Calculated properties

Crystal & Symmetry & Method & Average plasma frequency [eV] \\
\hline
CaN2 & I4/mmm & r²SCAN, from the Fermi surface & 1.04 \\
trigonal As2 O6 Tl1 & P-31m & r²SCAN+rVV10, from the Fermi surface & 2.85 \\
Zr5BrCl3 & P3m1 & r²SCAN, from the Fermi surface & 1.72 \\
Li3SrTa4O12 & Im-3 & r²SCAN+rVV10, from the Fermi surface & 2.74 \\